hybrid DFT (HSE06) predicts that the (11-20) surface of Mg2NiO3 in P-3m1 (8.9 Å film) has a maximum spin magnetic moment on a single atom of 1.729 μ_B.